{"compound": "wurtzite CdS", "system": "Ni_i", "method": "r²SCAN+rVV10 with HSE06 band edges", "remark": "a lower state may be missing; such peaks were too low in GaN", "luminescence peak if a centre of charge 0 captures a hole radiatively [eV]": 1.08}
{"compound": "2H-WSe2", "system": "Co_W", "method": "r²SCAN+rVV10 with HSE06 band edges", "remark": "such peaks were too low in GaN; this method missed its lab check on levels", "luminescence peak if a centre of charge -1 captures a hole radiatively [eV]": 0.72}
{"compound": "α-Si3N4", "space_group": "P31c", "system": "Ti on Si's site, on the 6c site with 4 N neighbours at a mean 1.74 Å", "method": "r²SCAN with HSE06 band edges", "remark": "may be too deep; such peaks were too low in GaN; this method missed its lab check on levels", "luminescence peak if a centre of charge -1 captures a hole radiatively [eV]": 3.45}
{"compound": "3C-GaP", "system": "Al_i", "method": "r²SCAN with HSE06 band edges", "remark": "a lower state may be missing; an unsure finite-size correction; such peaks were too low in GaN", "luminescence band maximum for radiative capture of an electron by the defect with charge +3 [eV]": 1.50}